r2SCAN gives a (110) film of Ta4Rh (about 10 Å thick ({310} on the underlying cubic axes), with V for the outermost Ta) (remark: doubtful) a work function φ of 4.03 eV.
rMS-RPBEl gives the (100) tetragonal CaPt2AlGe surface (space group P4/nmm) (4.1 Å film) (remark: doubtful) a DOS near E_F (about ±0.2 eV) of 0.387 states/eV per atom.
PET-OMat-S (machine-learned potential) gives tetragonal NaAuC2 (space group P4/mmm) a Voigt–Reuss–Hill shear modulus of 24.55 GPa, a VRH Young's modulus of 63.19 GPa and a ν_H of 0.287.
mBEEF predicts that a (010) film of Mg2CuNiGe2 (about 12 Å thick ({001} on the underlying tetragonal axes), with Cd for the outermost Mg) has a work function φ of 4.32 eV.
PBEsol gives a (100) film of HfGeTe (about 10 Å thick, with Pb for the outermost Ge) a work function φ of 4.24 eV.
r2SCAN gives an In atom occupying a Ga lattice site (In(Ga)) in monoclinic Mn3Ga (space group P21/m) (1 in 8) (remark: doubtful: the cell isn't fully relaxed) a DOS near E_F (about ±0.4 eV) of 0.714 states/eV per atom, a total spin moment per cell of 0.071 μ_B and a highest spin moment of any atom of 3.887 μ_B.
r2SCAN gives the (100) surface of Zr4NiCu (space group I422) (9.8 Å film) a mean nearest-neighbor separation of 2.661 Å, a film thickness t from the outermost nuclear positions of 8.235 Å and a minimum interatomic distance of 2.563 Å.
LDA predicts that a Mg atom occupying a Cu lattice site (Mg(Cu)) in monoclinic copper germanium telluride (space group Cm) (1 in 10) has a DOS near E_F (about ±0.4 eV) of 0.268 states/eV per atom.
LDA gives rhombohedral RbK2BiI6 (space group R3) a calculated widest band gap in the vicinity of the Fermi level of 2.873 eV and a calculated gap between the highest occupied and lowest unoccupied levels of 2.873 eV.
r2SCAN predicts that the (11-20) rhombohedral In3Ga2PSb4 surface (space group R3m) (6.6 Å film) has a mean nearest-neighbor separation of 2.646 Å, a film thickness t from the outermost nuclear positions of 5.258 Å and a minimum interatomic distance of 2.388 Å.
PBEsol gives orthorhombic CsPbI2Cl (space group Pmn21) a formation energy from the elements of -1.33 eV atom⁻¹.
PBEsol gives the (10-10) hexagonal Nb2Co3Al surface (space group P63/mmc) (4.2 Å film) a DOS near E_F (about ±0.2 eV) of 1.396 states/eV per atom.
PBEsol gives Sn substituting for P (site 1 of 4) in In3GaP2As2 (space group R3m) (1 in 12) (remark: doubtful: it relaxed to a cell whose proportions differ from the given one's by over 8%) a calculated gap between the highest occupied and lowest unoccupied levels of 0.000 eV.
r2SCAN gives a Co atom occupying a Ru lattice site (Co(Ru)) in hexagonal RuIr3 (space group P63/mmc) (1 in 6) an a-axis lattice constant of 5.444 Å, a c of 4.354 Å, an average of the 12 shortest interatomic distances from the doping site of 2.693 Å and a change in cell volume per atom of -0.568 %.
r2SCAN gives trigonal TiMo3N4 (space group P3m1) a DOS near E_F (about ±0.4 eV) of 0.399 states/eV per atom.
r2SCAN gives tetragonal Rb2HgGeSe4 (space group I-4) an atomic volume of 32.5 Å3/atom.